MgBi (P-6m2), -2% biaxial strain in the (0001) plane / DFT (LDA) / density of states N(E) averaged over approximately E_F ± 0.2 eV 0.502 states/eV per atom / Fermi-surface average of v_F 10.77 10⁵ m/s / mean in-plane stress (negative in compression) -0.947 GPa
rhenium ditelluride (ReTe2) (P6_3/mmc, No. 194) / DFT-PBEsol / density of states N(E) averaged over approximately E_F ± 0.2 eV 0.872 states/eV per atom
Ta2CN (P3m1), -3% biaxial strain in the (0001) plane, other dimensions held / r2SCAN+D3(BJ)-ATM / density of states N(E) averaged over approximately E_F ± 0.2 eV 0.499 states/eV per atom / Fermi-surface average of v_F 4.026 10⁵ m/s / E_strained − E_unstrained 39.03 meV per atom / mean in-plane stress (negative in compression) -16.35 GPa
SiC (P63/mmc) / DFT-r2SCAN / density of states N(E) averaged over approximately E_F ± 0.2 eV 0.072 states/eV per atom / total energy with respect to the P63mc structure (form 1) 860.7 meV per atom
merenskyite (palladium ditelluride), at 2 gigapascals / DFT-PBE / density of states N(E) averaged over approximately E_F ± 0.2 eV 0.486 states/eV per atom / Fermi-surface average of v_F 6.662 10⁵ m/s
B2N3Sb (Fmm2, No. 42) / rev-vdW-DF2 / density of states N(E) averaged over approximately E_F ± 0.2 eV 0.063 states/eV per atom
CMoNRu (P6_3mc, No. 186) / WC / density of states N(E) averaged over approximately E_F ± 0.2 eV 0.762 states/eV per atom
PdGe (P63/mmc), started as NiAs type / DFT-PBE / density of states N(E) averaged over approximately E_F ± 0.2 eV 0.406 states/eV per atom / Fermi-surface average of v_F 8.271 10⁵ m/s / E − E(Pnma) 96.44 meV per atom
RuRhAl2 (P4/mmm) / WC / density of states N(E) averaged over approximately E_F ± 0.2 eV 0.397 states/eV per atom / Fermi-surface average of v_F 5.897 10⁵ m/s
hcp scandium (P6_3/mmc, No. 194) / DFT-r2SCAN / density of states N(E) averaged over approximately E_F ± 0.2 eV 1.928 states/eV per atom
Se4TiW, freestanding sheet / optB88-vdW / density of states N(E) averaged over approximately E_F ± 0.2 eV 0.515 states/eV per atom
Cu2Ni (C2/m, No. 12) / DFT-PBE (remark: doubtful) / density of states N(E) averaged over approximately E_F ± 0.2 eV 0.693 states/eV per atom
YTaS2 (R-3m) / DFT (LDA) / density of states N(E) averaged over approximately E_F ± 0.2 eV 0.877 states/eV per atom / Fermi-surface average of v_F 3.809 10⁵ m/s
MnP-type PtGe (Pnma), +0.75% biaxial strain in the (001) plane / DFT-PBE / density of states N(E) averaged over approximately E_F ± 0.2 eV 0.241 states/eV per atom
YZr2 (R-3m, No. 166) / DFT-PBE / density of states N(E) averaged over approximately E_F ± 0.2 eV 1.359 states/eV per atom / Fermi-surface average of v_F 2.774 10⁵ m/s
Si3Zr (I4/mmm, No. 139), lattice fixed to that of ZrGa3 / DFT-PBEsol / density of states N(E) averaged over approximately E_F ± 0.2 eV 0.532 states/eV per atom / Fermi-surface average of v_F 5.297 10⁵ m/s